{"formula": "trigonal Co2Sn2Ge", "sg": "P-3m1, no. 164", "xc": "rMS-RPBEl", "formation energy from the elements [eV/atom]": -0.03}
{"formula": "V2MoIr", "sg": "P4/mmm", "xc": "RPA@r2SCAN", "formation energy from the elements [eV/atom]": -0.36}
{"formula": "tetragonal Zr2Ta2Rh", "sg": "I4/mmm, no. 139", "xc": "rev-vdW-DF2", "remark": "doubtful: it includes the strain energy of another functional's geometry", "formation energy from the elements [eV/atom]": -0.33}
{"formula": "orthorhombic TiV", "sg": "Imma, no. 74", "xc": "HSE06", "remark": "doubtful: the cell's symmetry or starting geometry may have kept it from a lower structure", "formation energy from the elements [eV/atom]": 0.05}
{"formula": "LiCuS", "sg": "P63/mmc", "xc": "SCAN", "formation energy from the elements [eV/atom]": -0.81}
{"formula": "Cd2In2O5", "sg": "R3m", "xc": "LDA", "remark": "doubtful: it includes the strain energy of another functional's geometry", "formation energy from the elements [eV/atom]": -1.56}
{"formula": "monoclinic PtSnSeS2", "sg": "C2/m, no. 12", "xc": "LDA", "remark": "doubtful: it includes the strain energy of another functional's geometry", "formation energy from the elements [eV/atom]": -0.36}
{"formula": "orthorhombic AuAg4", "sg": "Immm, no. 71", "xc": "AM05", "formation energy from the elements [eV/atom]": -0.03}
{"formula": "hexagonal Ti4Zn3", "sg": "P6/mmm, no. 191", "xc": "PBEsol", "formation energy from the elements [eV/atom]": -0.19}
{"formula": "tetragonal ScTaO4", "sg": "I41/a, no. 88", "xc": "PBEsol", "formation energy from the elements [eV/atom]": -3.21}
{"formula": "monoclinic Rb2Zn2OS2", "sg": "C2/m, no. 12", "xc": "HSE06", "formation energy from the elements [eV/atom]": -1.24}
{"formula": "tetragonal LaTeF", "sg": "P4/nmm, no. 129", "xc": "SOGGA", "formation energy from the elements [eV/atom]": -2.70}
{"formula": "monoclinic ordered Ga0.25In0.75As0.5P0.25Sb0.25", "sg": "Cm, no. 8", "xc": "r²SCAN", "formation energy from the elements [eV/atom]": -0.32}
{"formula": "rhombohedral Ca2CdTeO6", "sg": "R3, no. 146", "xc": "RPA@r2SCAN", "formation energy from the elements [eV/atom]": -2.18}
{"formula": "tetragonal NbPt", "sg": "P4/mmm, no. 123", "xc": "PBEsol", "formation energy from the elements [eV/atom]": -0.68}
{"formula": "rhombohedral ordered In0.6Al0.4P", "sg": "R3m, no. 160", "xc": "PBEsol", "formation energy from the elements [eV/atom]": -0.33}